First-principles data

DFT (PBEsol) predicts that YGe2TaO8 (I-4m2, tetragonal) has a V/N of 12 Å^3/atom.
DFT (r2SCAN) gives SrCuIn2Sn (I4mm) a crystallographic density Dx of 6.619 g cm⁻³, an average nearest-neighbour interatomic distance of 2.788 Å, a unit-cell parameter a of 4.590 Å, a lattice parameter c of 11.89 Å and a Cu-site bond length averaged over the 5 nearest neighbours of 2.655 Å.
PBEsol+DMFT predicts that TaWV2S8 (Pmm2, orthorhombic) ((010)-plane biaxial strain: +2.4%, cell clamped out of plane) has a highest long-lived on-site d-electron moment in the paramagnetic (PM) phase of 0.920 μ_B, a largest instantaneous d-shell magnetic moment of 1.959 μ_B and a ratio of the quasiparticle effective mass to the band mass of 1.654.
DFT (r2SCAN) predicts that ZrAgIn2 (P4/mmm, tetragonal) has a DOS within ~0.2 eV of EF of 0.359 states/eV per atom, a mean Fermi speed of 6.172 10⁵ m/s, a ħω_p (directional average) of 4.560 eV, a ħω_p,ab of 4.321 eV, a bare c-axis plasma frequency ωp,c of 5.002 eV and a (ρλ)_avg over directions of 17.33 10⁻¹⁶ Ω m².
r2SCAN+D3(BJ) gives ordered LiIn0.5Ga0.5Te2 (I-4, tetragonal) (remark: doubtful) a conduction-band effective mass of 0.27 m_0.
SCAN gives PbSnS2 (P4/mmm, tetragonal) a V/N of 25 Å^3/atom.
HISS predicts that boron nitride (F-43m, cubic) (+1.2% uniaxial deformation along [001]) has a lowest zone-center optical phonon frequency (negative if imaginary) of 1097 cm⁻¹.
SevenNet-l3i5 (machine-learned potential) predicts that Ba3InO4F (I4/mcm, tetragonal) has a V/N of 19 Å^3/atom.
vdW-DF3-opt2 predicts that IrCuAl2 (Fm-3m, cubic) has a formation energy per atom of -0.6 eV/atom.
PET-OMat-S (machine-learned potential) gives Zr5Mo (C2/m, monoclinic) ((001)-plane biaxial strain: +2.4%) a total energy per atom referenced to zero strain of 8.779 meV per atom and an average in-plane stress (tensile positive) of 2.636 GPa.
DFT (PBEsol) predicts that TaNbVW (F-43m, cubic) has a lowest zone-center optical phonon frequency (negative if imaginary) of 146.9 cm⁻¹, a λ of 0.685 and an electron mean free path λ (300 K) of 4.500 nm.
HISS+SOC gives CuHg2AlTeS3 (P1, triclinic) a calculated lowest direct bandgap of 1.651 eV and a harmonic mean of the directional hole effective masses of 0.345 m_0.
DFT (r2SCAN) predicts that Nb3Au (Pm-3n) (+0.5% biaxial strain in the (110) plane) has a lowest zone-center optical phonon frequency (negative if imaginary) of 77.09 cm⁻¹.
MACE-MPA-0 (machine-learned potential) gives NiAgCu3Al2 (Cm, monoclinic) a V/N of 13 Å^3/atom.
DFT (PBEsol) predicts that ScPd5Sb (P4/mmm, tetragonal) has a bulk modulus B of 157 GPa.
CAM-B3LYP gives Na4H2O2BrCl (Pm, monoclinic) ([010] axis strained by -3%, remaining dimensions unchanged) a calculated lowest direct bandgap of 7.649 eV, a total energy per atom referenced to zero strain of 3.469 meV per atom and a longitudinal stress in uniaxial tension (+) or compression (−) of -2.389 GPa.